DFT results

formula	system	method	remark	Arrhenius activation energy of the reaction from the adsorbed state (250 °C) [eV]	log10 of the rate constant of the reaction from the adsorbed state in s⁻¹ (250 °C)	log10 of the reverse rate constant in s⁻¹ (250 °C)	log10 of the reaction probability per collision (250 °C)
amorphous SiO$_2$ film surface with an areal OH density of 4.1/nm²	reaction O-H* + WCl5 → O-WCl4* + HCl, 1.45 nm² supercell, gas pressure 10 Pa	transition-state theory on rev-vdW-DF2//r2SCAN+rVV10	this method missed its lab check on sticking probabilities; a lower path may exist; one patch of a glass that a learned potential made; the saddle may be that of another motion; the slab has a lower form	0.59	8.0	11.9	-1.3